LDA run on Au₃In₂GaO₆ [C2/m, No. 12] finished: density of states within about 0.4 eV of the Fermi level = 0.165 states/eV per atom